r²SCAN run on Sc4ZnN3 (space group P6_3/mmc), substitutional C impurity at the N site (C_N) (site 2 of 2), 16.7% C substitution finished: electronic density of states near the Fermi level (within about 0.4 eV) = 0.368 states/eV per atom
GGA-PBEsol run on Zr3TiNb2Sb2 (space group I4mm) finished: electronic density of states near the Fermi level (within about 0.4 eV) = 0.711 states/eV per atom, Voigt–Reuss–Hill shear modulus = 63.23 GPa, modulus of elasticity (Hill average) = 163.5 GPa, frequency of the highest optical mode at Γ in the computed cell = 232.0 1/cm, enthalpy of mixing ΔH_mix from the P4/mmm end members Ti2NbSb and Zr2NbSb = 22.27 meV atom⁻¹, Poisson's ratio (Hill) = 0.293
OFR2 run on TaVN (space group P3m1) finished: electronic density of states near the Fermi level (within about 0.4 eV) = 0.544 states/eV per atom
HSEsol run on ScRh4In3 (space group C2/m) finished: electronic density of states near the Fermi level (within about 0.4 eV) = 0.328 states/eV per atom
GGA-PBEsol run on Hf2Ni3CuAl2 (space group P3m1) finished: electronic density of states near the Fermi level (within about 0.4 eV) = 0.526 states/eV per atom
r²SCAN+SOC run on Nb4Ru (space group P-1), neutral Nb vacancy (V_Nb) (next to 12 Nb and 2 Ru), 35-atom simulation cell finished: electronic density of states near the Fermi level (within about 0.4 eV) = 0.811 states/eV per atom
HSE run on A15 Nb3Ge (space group Pm-3n), substitutional vanadium impurity at the Ge site, 1-in-8 replacement finished: electronic density of states near the Fermi level (within about 0.4 eV) = 0.802 states/eV per atom
TM run on La4SnPb3O4 (space group I4mm) (remark: doubtful) finished: electronic density of states near the Fermi level (within about 0.4 eV) = 0.266 states/eV per atom
r²SCAN+SOC run on Y5Rh2Au (space group Fmmm), substitutional Cd impurity at the Au site (Cd_Au), 1-in-4 replacement finished: electronic density of states near the Fermi level (within about 0.4 eV) = 0.824 states/eV per atom
r²SCAN-L run on LaPt4Ag (space group F-43m), substitutional Au impurity at the Ag site (Au_Ag), 1-in-4 replacement finished: electronic density of states near the Fermi level (within about 0.4 eV) = 0.579 states/eV per atom
HSEsol run on Cs2BiF6 (space group P-3m1), neutral Cs vacancy (V_Cs), 27-atom simulation cell (remark: doubtful: the average over energy may be far from the value at the Fermi level itself, and can even change the other way) finished: electronic density of states near the Fermi level (within about 0.4 eV) = 0.308 states/eV per atom
r²SCAN run on Mo2W6Cr (space group Immm) finished: electronic density of states near the Fermi level (within about 0.4 eV) = 0.502 states/eV per atom, enthalpy of mixing ΔH_mix from the I4/mmm end members Mo8Cr and W8Cr = -2.935 meV atom⁻¹